Compound  Case  Method  Remark  Result
a 6-atom Au cluster on bare TiN(100)  lowest form found, unreacted with the surface  DFT (PBEsol)  the same calculation in r2SCAN+rVV10 missed its lab check; a larger cell may hold a lower, longer shape  energy gain per atom on clustering of isolated adatoms (positive if clustering is favourable) 0.36 eV; energy to remove one atom from the cluster as an isolated adatom 0.45 eV; energy per atom relative to the bulk metal 0.79 eV; cohesive energy per atom of the adsorbed cluster, including its bonding to the surface, vs. free atoms (positive = bound) 2.94 eV; E_frag (4 + 2 atoms, fragments adsorbed) 0.74 eV; E_frag (3 + 3 atoms, fragments adsorbed) 1.02 eV
cluster of 5 Al atoms on Co(0001)  lowest-energy isomer identified, without surface reaction  RPBE  the same calculation in r2SCAN+rVV10 missed its lab check; a larger cell may hold a lower, longer shape  energy gain per atom on clustering of isolated adatoms (positive if clustering is favourable) 0.38 eV; energy to remove one atom from the cluster as an isolated adatom 0.60 eV; energy per atom relative to the bulk metal -0.35 eV; cohesive energy per atom of the adsorbed cluster, including its bonding to the surface, vs. free atoms (positive = bound) 3.51 eV; E_frag (3 + 2 atoms, fragments adsorbed) 0.67 eV
4-atom W cluster on the bare, p(2×2)-reconstructed Si(100) surface with buckled dimers  lowest-energy isomer identified, without surface reaction  HSE06+D3(BJ)//r2SCAN+rVV10  the same calculation in r2SCAN+rVV10 missed its lab check; may include a change of the surface itself; an atom lies within the surface; a much lower form may have been missed; rests on an intact structure that is metastable against reacting with the surface; the program warned about an electronic state; the flat form isn't level  energy gain per atom on clustering of isolated adatoms (positive if clustering is favourable) 0.96 eV
a 2-atom Ni cluster on bare Ge(100), with buckled dimers (p(2×2))  lowest form found, including any reaction with the surface  r2SCAN+rVV10  this method missed its lab check; an atom lies within the surface; it reacts with the surface, and a lower structure may well be missing  energy gain per atom on clustering of isolated adatoms (positive if clustering is favourable) 0.47 eV; energy per atom relative to the bulk metal 0.43 eV; cohesive energy per atom of the adsorbed cluster, including its bonding to the surface, vs. free atoms (positive = bound) 4.42 eV
a 6-atom Au cluster on Ru(0001), with a full layer of H in fcc hollows  lowest form found, unreacted with the surface  r2SCAN+rVV10  this method missed its lab check; a larger cell may hold a lower, longer shape; rests on an intact structure that is metastable against reacting with the surface  energy gain per atom on clustering of isolated adatoms (positive if clustering is favourable) 0.69 eV; energy to remove one atom from the cluster as an isolated adatom 0.86 eV; energy per atom relative to the bulk metal 0.90 eV; cohesive energy per atom of the adsorbed cluster, including its bonding to the surface, vs. free atoms (positive = bound) 2.92 eV; E_frag (4 + 2 atoms, fragments adsorbed) 1.31 eV; E_frag (3 + 3 atoms, fragments adsorbed) 0.84 eV
a 5-atom Mo cluster on α-cristobalite SiO2(101) with 4.9 Cl per nm²  lowest form found, unreacted with the surface  DFT (PBEsol)  the same calculation in r2SCAN+rVV10 missed its lab check; rests on an intact structure that is metastable against reacting with the surface  energy gain per atom on clustering of isolated adatoms (positive if clustering is favourable) 3.58 eV; energy to remove one atom from the cluster as an isolated adatom 4.00 eV; energy per atom relative to the bulk metal 3.43 eV; cohesive energy per atom of the adsorbed cluster, including its bonding to the surface, vs. free atoms (positive = bound) 3.69 eV; E_frag (3 + 2 atoms, fragments adsorbed) 5.39 eV
a 5-atom Ag cluster on Ir(111)  lowest form found, unreacted with the surface  r2SCAN+rVV10  this method missed its lab check  energy gain per atom on clustering of isolated adatoms (positive if clustering is favourable) 0.16 eV; energy to remove one atom from the cluster as an isolated adatom 0.26 eV; energy per atom relative to the bulk metal 0.05 eV; cohesive energy per atom of the adsorbed cluster, including its bonding to the surface, vs. free atoms (positive = bound) 3.12 eV; E_frag (3 + 2 atoms, fragments adsorbed) 0.36 eV
a 3-atom Pt cluster on hydroxylated α-Al2O3(0001), with 15.3 bridging OH per nm²  lowest form found, unreacted with the surface  rev-vdW-DF2  the same calculation in r2SCAN+rVV10 missed its lab check; the program warned about an electronic state  energy gain per atom on clustering of isolated adatoms (positive if clustering is favourable) 1.24 eV; energy to remove one atom from the cluster as an isolated adatom 2.09 eV; energy per atom relative to the bulk metal 2.63 eV; cohesive energy per atom of the adsorbed cluster, including its bonding to the surface, vs. free atoms (positive = bound) 3.27 eV
2-atom nickel cluster adsorbed on θ-TaN(0001) whose next N sites are all filled by NH  lowest-energy isomer identified, without surface reaction  RPBE  the same calculation in r2SCAN+rVV10 missed its lab check; rests on an intact structure that is metastable against reacting with the surface; an idealized termination  energy gain per atom on clustering of isolated adatoms (positive if clustering is favourable) 0.09 eV; energy to remove one atom from the cluster as an isolated adatom 0.17 eV; energy per atom relative to the bulk metal 2.32 eV; cohesive energy per atom of the adsorbed cluster, including its bonding to the surface, vs. free atoms (positive = bound) 1.81 eV
In_6 on single-layer MoS2  lowest-energy isomer identified, without surface reaction  DFT (PBEsol)  the same calculation in r2SCAN+rVV10 missed its lab check; a larger cell may hold a lower, longer shape  energy gain per atom on clustering of isolated adatoms (positive if clustering is favourable) 0.64 eV; energy to remove one atom from the cluster as an isolated adatom 1.07 eV; cohesive energy per atom of the adsorbed cluster, including its bonding to the surface, vs. free atoms (positive = bound) 1.94 eV; E_frag (4 + 2 atoms, fragments adsorbed) 1.34 eV; E_frag (3 + 3 atoms, fragments adsorbed) 1.93 eV